Relaxed structures from a DFT study of Al(N(CH3)2) adsorbed on Al/Ru-terminated RuAl(110)

They can include metastable forms and reference structures, such as a clean host or a free molecule. Learned potentials proposed many of the starting structures, and made any amorphous part.

A slab (Al33C2H6NRu32), relaxed in rev-vdW-DF2 with the first 32 atoms held:
74
Lattice="10.3674 0 0 -3.4558 9.7744 0 0 0 25" pbc="T T F"
Ru 0.864 1.222 6
Al 3.456 1.222 6
Ru 6.048 1.222 6
Al 8.639 1.222 6
Al 0 3.665 6
Ru 2.592 3.665 6
Al 5.184 3.665 6
Ru 7.776 3.665 6
Ru -0.864 6.109 6
Al 1.728 6.109 6
Ru 4.32 6.109 6
Al 6.912 6.109 6
Al -1.728 8.553 6
Ru 0.864 8.553 6
Al 3.456 8.553 6
Ru 6.048 8.553 6
Al 0 0 8.116
Ru 2.592 0 8.116
Al 5.184 0 8.116
Ru 7.776 0 8.116
Ru -0.864 2.444 8.116
Al 1.728 2.444 8.116
Ru 4.32 2.444 8.116
Al 6.912 2.444 8.116
Al -1.728 4.887 8.116
Ru 0.864 4.887 8.116
Al 3.456 4.887 8.116
Ru 6.048 4.887 8.116
Ru -2.592 7.331 8.116
Al 0 7.331 8.116
Ru 2.592 7.331 8.116
Al 5.184 7.331 8.116
Ru 0.861 1.226 10.215
Ru 6.05 1.218 10.216
Al 8.639 1.222 10.219
Al -0.006 3.669 10.205
Ru 2.587 3.667 10.216
Al 5.189 3.672 10.177
Ru 7.775 3.666 10.212
Ru -0.864 6.109 10.212
Al 1.728 6.109 10.219
Ru 4.32 6.109 10.212
Al 6.912 6.109 10.216
Al -1.733 8.545 10.177
Al 3.461 8.548 10.205
Ru 0.869 8.552 10.216
Ru 6.047 8.553 10.212
Al 3.456 1.222 10.253
Al 5.161 0.016 12.318
Al 1.749 2.428 12.316
Ru -0.855 2.471 12.301
Ru 4.368 2.512 12.345
Ru 6.019 4.846 12.295
Ru 0.841 4.869 12.301
Al 8.602 4.914 12.345
Ru 2.614 7.349 12.301
Al 5.221 7.305 12.345
Ru -2.563 7.372 12.296
Ru -0.913 9.705 12.341
Ru 4.31 9.747 12.301
Al 10.333 0.025 12.357
Al 6.944 2.418 12.357
Al 3.421 4.91 12.357
Al 0.035 7.308 12.357
Al 3.45 1.223 14.236
N 3.422 1.216 16.022
H -1.259 9.277 16.136
H 4.639 2.929 16.206
C 2.702 0.223 16.799
C 4.11 2.199 16.839
H 1.931 0.693 17.44
H 4.856 1.722 17.504
H 3.402 2.757 17.482
H -0.072 9.429 17.462

A slab (Al33C2H6NRu32), relaxed in rev-vdW-DF2 with the first 32 atoms held:
74
Lattice="10.3674 0 0 -3.4558 9.7744 0 0 0 25" pbc="T T F"
Ru 0.864 1.222 6
Al 3.456 1.222 6
Ru 6.048 1.222 6
Al 8.639 1.222 6
Al 0 3.665 6
Ru 2.592 3.665 6
Al 5.184 3.665 6
Ru 7.776 3.665 6
Ru -0.864 6.109 6
Al 1.728 6.109 6
Ru 4.32 6.109 6
Al 6.912 6.109 6
Al -1.728 8.553 6
Ru 0.864 8.553 6
Al 3.456 8.553 6
Ru 6.048 8.553 6
Al 0 0 8.116
Ru 2.592 0 8.116
Al 5.184 0 8.116
Ru 7.776 0 8.116
Ru -0.864 2.444 8.116
Al 1.728 2.444 8.116
Ru 4.32 2.444 8.116
Al 6.912 2.444 8.116
Al -1.728 4.887 8.116
Ru 0.864 4.887 8.116
Al 3.456 4.887 8.116
Ru 6.048 4.887 8.116
Ru -2.592 7.331 8.116
Al 0 7.331 8.116
Ru 2.592 7.331 8.116
Al 5.184 7.331 8.116
Ru 0.864 1.222 10.212
Al 3.456 1.222 10.216
Ru 6.048 1.222 10.212
Al 8.639 1.222 10.219
Al 0.005 3.662 10.205
Ru 2.592 3.665 10.212
Al 5.179 3.658 10.177
Ru 7.78 3.664 10.216
Ru -0.861 6.105 10.216
Al 1.728 6.109 10.219
Ru 4.317 6.113 10.216
Al -1.723 8.56 10.177
Ru 0.864 8.553 10.212
Al 3.45 8.557 10.205
Ru 6.043 8.554 10.216
Al 6.912 6.109 10.253
Al 5.146 0.026 12.345
Al 1.765 2.417 12.345
Ru -0.841 2.462 12.301
Ru 4.349 2.485 12.295
Ru 5.999 4.818 12.344
Ru 0.854 4.859 12.301
Al 8.617 4.903 12.317
Al 5.206 7.315 12.317
Ru -2.544 7.4 12.343
Ru 2.601 7.359 12.301
Ru -0.893 9.734 12.295
Ru 4.297 9.756 12.301
Al 10.332 0.023 12.357
Al 6.947 2.421 12.357
Al 3.422 4.913 12.357
Al 0.033 7.306 12.357
Al 6.911 6.11 14.236
N 6.911 6.113 16.022
H 5.749 4.359 16.176
H -2.295 7.867 16.168
C 6.24 5.103 16.822
C 7.581 7.126 16.817
H 6.954 4.566 17.477
H 5.465 5.552 17.473
H -2.011 6.68 17.471
H 6.867 7.666 17.47

A slab (Al33C2H6NRu32), relaxed in rev-vdW-DF2 with the first 32 atoms held:
74
Lattice="10.3674 0 0 -3.4558 9.7744 0 0 0 25" pbc="T T F"
Ru 0.864 1.222 6
Al 3.456 1.222 6
Ru 6.048 1.222 6
Al 8.639 1.222 6
Al 0 3.665 6
Ru 2.592 3.665 6
Al 5.184 3.665 6
Ru 7.776 3.665 6
Ru -0.864 6.109 6
Al 1.728 6.109 6
Ru 4.32 6.109 6
Al 6.912 6.109 6
Al -1.728 8.553 6
Ru 0.864 8.553 6
Al 3.456 8.553 6
Ru 6.048 8.553 6
Al 0 0 8.116
Ru 2.592 0 8.116
Al 5.184 0 8.116
Ru 7.776 0 8.116
Ru -0.864 2.444 8.116
Al 1.728 2.444 8.116
Ru 4.32 2.444 8.116
Al 6.912 2.444 8.116
Al -1.728 4.887 8.116
Ru 0.864 4.887 8.116
Al 3.456 4.887 8.116
Ru 6.048 4.887 8.116
Ru -2.592 7.331 8.116
Al 0 7.331 8.116
Ru 2.592 7.331 8.116
Al 5.184 7.331 8.116
Ru 0.864 1.222 10.212
Al 3.456 1.222 10.219
Ru 6.048 1.222 10.212
Al 8.64 1.222 10.216
Al -0.005 3.658 10.177
Ru 2.597 3.664 10.215
Al 5.189 3.661 10.205
Ru 7.776 3.665 10.212
Ru -0.867 6.113 10.216
Ru 4.323 6.105 10.216
Al 6.912 6.109 10.219
Al -1.733 8.556 10.205
Ru 0.859 8.554 10.215
Al 3.461 8.56 10.177
Ru 6.048 8.553 10.212
Al 1.728 6.109 10.253
Al 10.33 0.026 12.345
Al 6.949 2.417 12.345
Ru -0.835 2.484 12.295
Ru 4.343 2.462 12.301
Ru 0.817 4.818 12.343
Al 3.434 4.903 12.318
Ru 6.038 4.859 12.301
Al 0.022 7.315 12.317
Ru -2.583 7.358 12.301
Ru 2.639 7.4 12.344
Ru 4.291 9.734 12.295
Ru -0.887 9.756 12.301
Al 5.149 0.023 12.357
Al 1.763 2.42 12.357
Al 8.607 4.912 12.357
Al 5.216 7.306 12.357
Al 1.726 6.109 14.237
N 1.716 6.107 16.022
H 0.679 4.276 16.162
H 2.751 7.938 16.183
C 1.111 5.05 16.814
C 2.307 7.162 16.826
H 1.855 4.563 17.474
H 0.3 5.441 17.459
H 3.106 6.77 17.485
H 1.552 7.648 17.474

A slab (Al33C2H6NRu32), relaxed in rev-vdW-DF2 with the first 32 atoms held:
74
Lattice="10.3674 0 0 -3.4558 9.7744 0 0 0 25" pbc="T T F"
Ru 0.864 1.222 6
Al 3.456 1.222 6
Ru 6.048 1.222 6
Al 8.639 1.222 6
Al 0 3.665 6
Ru 2.592 3.665 6
Al 5.184 3.665 6
Ru 7.776 3.665 6
Ru -0.864 6.109 6
Al 1.728 6.109 6
Ru 4.32 6.109 6
Al 6.912 6.109 6
Al -1.728 8.553 6
Ru 0.864 8.553 6
Al 3.456 8.553 6
Ru 6.048 8.553 6
Al 0 0 8.116
Ru 2.592 0 8.116
Al 5.184 0 8.116
Ru 7.776 0 8.116
Ru -0.864 2.444 8.116
Al 1.728 2.444 8.116
Ru 4.32 2.444 8.116
Al 6.912 2.444 8.116
Al -1.728 4.887 8.116
Ru 0.864 4.887 8.116
Al 3.456 4.887 8.116
Ru 6.048 4.887 8.116
Ru -2.592 7.331 8.116
Al 0 7.331 8.116
Ru 2.592 7.331 8.116
Al 5.184 7.331 8.116
Ru 0.864 1.222 10.212
Al 3.456 1.222 10.216
Ru 6.048 1.222 10.212
Al 8.639 1.222 10.219
Al 0.006 3.661 10.205
Ru 2.592 3.665 10.212
Al 5.179 3.658 10.177
Ru 7.78 3.664 10.216
Ru -0.861 6.105 10.216
Al 1.728 6.109 10.219
Ru 4.317 6.113 10.216
Al -1.723 8.56 10.177
Ru 0.864 8.553 10.212
Al 3.45 8.556 10.205
Ru 6.043 8.554 10.216
Al 6.912 6.109 10.253
Al 5.146 0.026 12.345
Al 1.765 2.417 12.345
Ru -0.841 2.462 12.301
Ru 4.349 2.484 12.295
Ru 5.999 4.818 12.343
Ru 0.854 4.859 12.301
Al 8.617 4.903 12.317
Al 5.206 7.315 12.318
Ru -2.543 7.4 12.343
Ru 2.602 7.359 12.301
Ru -0.893 9.733 12.295
Ru 4.297 9.756 12.301
Al 10.332 0.023 12.357
Al 6.947 2.42 12.357
Al 3.422 4.912 12.357
Al 0.033 7.306 12.357
Al 6.913 6.108 14.236
N 6.915 6.106 16.022
H 5.708 4.382 16.171
H -2.244 7.828 16.173
C 6.221 5.11 16.819
C 7.613 7.098 16.82
H 6.922 4.551 17.469
H 5.46 5.576 17.475
H -1.992 6.63 17.472
H 6.914 7.655 17.475

A slab (Al33C2H6NRu32), relaxed in rev-vdW-DF2 with the first 32 atoms held:
74
Lattice="10.3674 0 0 -3.4558 9.7744 0 0 0 25" pbc="T T F"
Ru 0.864 1.222 6
Al 3.456 1.222 6
Ru 6.048 1.222 6
Al 8.639 1.222 6
Al 0 3.665 6
Ru 2.592 3.665 6
Al 5.184 3.665 6
Ru 7.776 3.665 6
Ru -0.864 6.109 6
Al 1.728 6.109 6
Ru 4.32 6.109 6
Al 6.912 6.109 6
Al -1.728 8.553 6
Ru 0.864 8.553 6
Al 3.456 8.553 6
Ru 6.048 8.553 6
Al 0 0 8.116
Ru 2.592 0 8.116
Al 5.184 0 8.116
Ru 7.776 0 8.116
Ru -0.864 2.444 8.116
Al 1.728 2.444 8.116
Ru 4.32 2.444 8.116
Al 6.912 2.444 8.116
Al -1.728 4.887 8.116
Ru 0.864 4.887 8.116
Al 3.456 4.887 8.116
Ru 6.048 4.887 8.116
Ru -2.592 7.331 8.116
Al 0 7.331 8.116
Ru 2.592 7.331 8.116
Al 5.184 7.331 8.116
Ru 0.861 1.223 10.22
Al 3.451 1.225 10.212
Ru 6.044 1.221 10.211
Al 8.646 1.226 10.227
Al 0.006 3.661 10.229
Ru 2.59 3.668 10.22
Al 5.173 3.664 10.185
Ru 7.767 3.653 10.191
Ru -0.855 6.121 10.191
Al 1.726 6.102 10.228
Ru 4.316 6.123 10.226
Al -1.73 8.563 10.185
Ru 0.864 8.556 10.211
Al 3.446 8.56 10.2
Ru 6.033 8.551 10.226
Al 6.91 6.11 10.251
Al -1.705 4.871 12.188
Al 5.157 0.019 12.346
Ru -0.84 2.438 12.346
Al 6.943 2.421 12.333
Ru 4.348 2.468 12.293
Ru 0.877 4.866 12.346
Al 0.032 7.309 12.334
Ru 2.618 7.359 12.293
Ru -0.877 9.74 12.294
Ru 4.302 9.741 12.293
Al 10.345 0.008 12.371
Al 1.76 2.421 12.359
Ru 6.024 4.818 12.351
Al 3.441 4.906 12.371
Al 5.231 7.297 12.367
Ru -2.535 7.376 12.351
Al 7.271 5.855 14.214
H 9.003 3.037 14.414
H 0.137 5.161 14.414
C 8.506 3.525 15.343
N 8.543 4.955 15.257
C -0.488 5.466 15.343
H 7.478 3.139 15.365
H -0.466 6.564 15.367
H 9.075 3.14 16.207
H 0.064 5.057 16.207
